Computed values

Task: estimate the r²SCAN+rVV10 result for the reaction [C2H6N]* + MoCl5 → Cl* + [C2H6N]MoCl4 at a full inhibitor layer of (dimethylamino)trimethylsilane (bound by SiMe3(NMe2) + F* → C2H6N* + SiC3H9F; 2.5 per nm²) on a-HfO₂ with 6.7 F/nm² (A = 1.19 nm² per cell) (remark: not checked against measurements; in the adsorbed product the ligand only bridges to the surface; one patch of a glass that a learned potential made; other bonds change too; the slab has a lower form).
Answer: final-state energy with products adsorbed, relative to reactants at infinite separation -1.79 eV

Task: estimate the r²SCAN+rVV10 result for the reaction O-H* + InCp → O-In* + CpH (InCp = (cyclopentadienyl)indium) at a full inhibitor layer of aniline (bound by aniline + OH* → C6H6N* + H2O; 4.5 per nm²), less one molecule per cell, on amorphous Al₂O₃ surface with an OH density of 7.2 nm⁻² (A = 1.11 nm² per cell) (remark: one patch of a glass that a learned potential made; the slab has a lower form).
Answer: length of the reacting H–C bond in the transition-state structure 1.47 Å, length of the reacting In–O bond in the transition-state structure 3.20 Å, length of the reacting O–H bond in the transition-state structure 1.18 Å, r_TS(In–C), shortest of 5 reacting contacts 2.75 Å and longest reacting In–C distance at the TS (of 5) 3.01 Å

Task: estimate the transition-state theory on rev-vdW-DF2//r²SCAN+rVV10 result for the reaction [C4H9S]* + RuCpEt(CO)2 → [C4H9S]Ru(C5H5)Et(CO)* + CO (RuCpEt(CO)2 = dicarbonyl(cyclopentadienyl)(ethyl)ruthenium) at a full inhibitor layer of butanethiol (bound by BuSH → C4H9S* + ½ H2; 5.6 per nm²) on pristine TiN(100) (cell footprint 1.78 nm², gas pressure set to 10 Pa) (remark: not checked against measurements; from a constrained structure, not a true saddle; the reference layer relaxed to a lower form; with estimated vibrations).
Answer: base-10 logarithm of the reactive sticking coefficient, 250 °C -57.5

Task: estimate the optB88-vdW//r²SCAN+rVV10 result for tetrakis(dimethylamido)hafnium adsorbed on a full inhibitor layer of 1,3-diisopropylimidazol-2-ylidene (bound by IiPr → C9H15N2* + ½ H2; 1.9 per nm²) on bare Ru(0001) slab (A = 1.57 nm² per cell) (remark: not checked against measurements).
Answer: adsorption energy for molecular (undissociated) adsorption, negative if favourable -0.95 eV

Task: estimate the transition-state theory on rev-vdW-DF2//r²SCAN+rVV10 result for the reaction Mo(cht)(CO)3 → Mo(cht)(CO)2* + CO* (Mo(cht)(CO)3 = tricarbonyl(cycloheptatriene)molybdenum) at a full inhibitor layer of acetic acid (bound by AcOH → C2H3O* + O* + ½ H2; 3.9 per nm²) on bare Mo(110) slab (cell footprint 1.54 nm², gas pressure set to 10 Pa) (remark: not checked against measurements; a spectator ligand has slipped on or left its metal; a structure isn't fully relaxed; from a constrained structure, not a true saddle; the top may be a constrained point on the way into the layer; with estimated vibrations).
Answer: log10 of the backward rate constant (s⁻¹) at 250 °C 2.8

Task: estimate the r²SCAN+rVV10 result for H2 adsorbed on amorphous SiO₂ with 4.1 OH·nm⁻² following the surface reaction O-H* + Ru(cymene)(chd) → O-Ru(cymene)(chd·H)* (A = 1.45 nm² per cell) (remark: one patch of a glass that a learned potential made; the precursor's own reaction is doubtful; the slab has a lower form).
Answer: μ_cell(after adsorption) − μ_cell(before adsorption), positive for the positive end outward 0.06 e Å, ZPVE contribution to the adsorption energy 0.04 eV and ΔS_ads^harm at 250 °C, 1 bar -59 J/(mol K)

Q: What does rev-vdW-DF2//r²SCAN+rVV10 give for the reaction O-[C4H12NSi]* + MoCl5 → O-MoCl4* + [C4H12NSi]Cl at a full inhibitor layer of bis(dimethylamino)dimethylsilane (bound by SiMe2(NMe2)2 + H* → SiC4H12N* + C2H7N; 2.0 per nm²) on native oxide of molybdenum, modeled as amorphous MoO₃ with 4.1 OH per nm² (A = 1.46 nm² per cell) (remark: not checked against measurements; one patch of a glass that a learned potential made)?
A: The ΔE_TS (vs. separated reactants) is 0.11 eV, the final-state energy with products adsorbed, relative to reactants at infinite separation is -0.28 eV and the reaction energy from the separated reactants to the separated products is -0.18 eV.

Task: estimate the transition-state theory on optB88-vdW//r²SCAN+rVV10 result for tricarbonyl(trimethylenemethane)ruthenium adsorbed on a full inhibitor layer of hexafluoroacetylacetone (enol) (bound by Hhfac → C5HO2F6* + ½ H2; 2.7 per nm²), less one molecule per cell, on bare Cu(111) slab (cell footprint 1.48 nm², gas pressure set to 10 Pa) (remark: not checked against measurements; the inhibitors move aside, over an unknown barrier; with estimated vibrations).
Answer: log10 of the equilibrium fractional coverage by the intact molecule at 250 °C, ignoring reactions -7.0